DFT results

Q: What does RPBE ΔSCF on r2SCAN+rVV10 geometries give for a surface Mo atom (bonded to 10 Mo, and to B of the adsorbate; level with the adsorbate-free surface's top heavy atom; one of 2 alike) beside reacted BCl3 (split into BCl (on Mo) and 2 × Cl (on Mo)) on bare Mo(110) slab (coverage 0.89 × 10¹⁴ cm⁻²) (remark: its lab check passed, but had no case like this; other products may be lower)?
A: The Mo 3d5/2 core-level binding energy relative to E_F (calibrated against one experimental peak) is 227.65 eV and the Mo 3d5/2 binding energy shift relative to the substrate peak is -0.24 eV.